DFT results

| crystal | space group | method | onset of direct absorption at 1 per μm [eV] | theoretical onset above band gap [eV] | onset of direct absorption at 10 per μm [eV] | direct absorption at 589 nm [per μm] | efficiency of an ideal solar cell 0.5 μm thick by direct absorption [%] |
|---|---|---|---|---|---|---|---|
| Ba2SnF8 | C2/m, no. 12 | r2SCAN shifted to the HSE06 gap | 7.19 | 0.47 | 8.64 | 0.00 | 0.0 |